Simulation summary

At the scalar-relativistic PBE0 level, a single gas-phase pair of neutral Sr atoms (lowest-energy state found, separate α and β spatial orbitals) (remark: unlike r2SCAN's) shows a difference between the numbers of majority- and minority-spin electrons at 0.3 Å of 2, a difference between the numbers of majority- and minority-spin electrons at 1.1 Å of 0.00, a difference between the numbers of majority- and minority-spin electrons at 1.2 Å of 2, a difference between the numbers of majority- and minority-spin electrons at 1.3 Å of 2 and a difference between the numbers of majority- and minority-spin electrons at 1.4 Å of 2.

At the LAK on r2SCAN geometries level, an O atom (neighbours Ga at 1.86 Å (which has 4 O), In at 2.15 Å (5 O), In at 2.30 Å (5 O), In at 2.30 Å (4 O); 3.57 Å from the defect) at an O vacancy holding one H (charge 0; as H on metal; the missing O was bonded to 1 In, 1 Ga and 1 Zn; nearest metals Zn at 1.7 Å, Ga at 1.9 Å, In at 2.8 Å, Ga at 3.2 Å and Zn at 3.7 Å) in a-InGaZnO4 (low density, 4.75 g/cc) (remark: a learned potential made the glass; it may ionize in a larger cell; this form is never the stable one in HSE06) shows a s contribution to the local spin moment in the PAW sphere of 0.008 electrons and a n_p↑ − n_p↓ within the atomic PAW sphere of 0.037 electrons.

According to ωB97M-V//ωB97X-D3(BJ), the product adduct in the gas-phase ligand-exchange reaction of NbI5 with AlCl3 to give NbClI4 and AlCl2I (singlet state) (remark: not checked against measurements) has an enthalpy relative to the separated reactants at 298 K of -92.2 kJ/mol.

According to RPBE on rescaled rev-vdW-DF2 geometries, Cl in place of one Ru atom 2.1 Å below the Al/Ru-terminated RuAl(110) surface (remark: the same calculation in rev-vdW-DF2 missed its lab check on pure metals) has a Cl-for-Ru substitutional energy with μ(Cl) = E(HCl, gas) − ½E(H2, gas) and μ(Ru) = E(solid Ru) per atom of 3.66 eV and an energy change on moving the impurity to this site from an equivalent site 4.2 Å below the surface of -0.19 eV.

At the rev-vdW-DF2 level, adsorbed Ta(CH3)3Cl on Si-terminated TaSi2(10-12) (remark: some starts fell apart, so it may be short-lived) shows an adsorbate net charge from Bader charge analysis of -0.39 e, an adsorption-induced work function change at a coverage of one adsorbate per 1.53 nm² of -0.12 eV and a wavenumber of the stiffest harmonic adsorbate mode of 3017 cm⁻¹.

At the rev-vdW-DF2 level, Ru(acac)3 precursor on bare Mo(110) (coverage 0.65 per nm², reacted: split into RuC10H14O4 (on Mo) and C5H7O2 (on Mo), 2 Ru-O bonds opened) (remark: the same calculation in r2SCAN+rVV10 missed its lab check; other products may be lower) shows a reaction energy for chemisorption from the gas, with reaction at the surface (negative = exothermic) of -6.82 eV.

According to TASK, an O vacancy in the interfacial region of orthorhombic Hf0.5Zr0.5O2(100) on amorphous SiO2 (interface 2, 4.5 Å deep in orthorhombic Hf0.5Zr0.5O2, 1 bonds to Hf and 2 to Zr) (remark: one site in one model; the same calculation in HSE06 missed its lab check) has a U_eff (q = +1) of 0.72 eV, a U_eff (q = 0) of 1.03 eV and a U_eff (q = -1) of 0.02 eV.

At the PBEsol ΔSCF on r2SCAN+rVV10 geometries level, an O atom (in C5O5W; bonded to C, and to 2 W of the surface) of reacted W(CO)6 (split into C5O5W (on W) and CO (on W)) on bare W(110) (coverage 0.88 per nm²) (remark: its lab check passed, but had no case like this; other products may be lower) shows an O 1s core-level binding energy (CLBE, Fermi-level reference, aligned to one measured peak) of 531.57 eV.